| crystal | symmetry | system | measured | functional | remark | result |
|---|---|---|---|---|---|---|
| TaNiIr2 | I-4m2 | - | - | WC | - | calculated E_gap 0.00 eV |
| Mg2NiO3 | Immm | - | - | PBE0-1/3 | - | magnetization M 0.00 μ_B/atom |
| ordered In0.75Al0.25As | Pm | on the lattice of In3AlSb4 | - | BEEF-vdW | - | calculated E_gap 0.00 eV |
| spinel CdGa2O4 | Fd-3m | - | formation enthalpy -324.1 kcal/mol (298 K) | DFT-PBEsol | - | formation energy per atom -1.72 eV/atom |
| Al2BGaN4 | I-4 | -2% biaxial strain in the (001) plane | - | DFT-PBEsol | - | a-axis lattice constant 4.149 Å; lattice parameter c 8.544 Å; density 4.302 g/cm³; ⟨d_NN⟩ 1.715 Å; minimum first-shell coordination distance d_min of B 1.607 Å; first-shell B bond distance (max.) 1.607 Å |
| ordered Y2Si1.5Ge0.5O7 | Pm | - | - | DFT-PBEsol | - | ε(0) 10.1 |
| Sr2CuO3 | Immm | +2% uniaxial strain along [001] | - | DFT-PBEsol | - | near-Fermi-level density of states (DOS, window half-width ≈ 0.2 eV) 0.121 states/eV per atom; E_strain 3.045 meV/atom; longitudinal stress in uniaxial tension (+) or compression (−) 3.333 GPa |
| C2Hf2Nb | R-3m | - | - | HSEsol | - | volume 13.9 A^3/atom |
| Cu2MgO2Se2Sr2 | I4/mmm | - | - | DFT-r2SCAN | - | volume 16.8 A^3/atom |
| ZnRh2In | Fm-3m | on the lattice of LiRh2In | - | DFT-PBEsol | without LO-TO splitting | highest phonon wavenumber at q = 0 (without LO–TO splitting) 217 cm-1 |
| Ga3Ru2 | I4/mmm | - | - | DFT-r2SCAN | - | formation energy per atom -0.35 eV/atom |
| ordered PbSe0.5Te0.5 | R-3m | - | - | PET-OMAD-S (machine-learned potential) | without LO-TO splitting | highest phonon wavenumber at q = 0 (without LO–TO splitting) 117 cm-1 |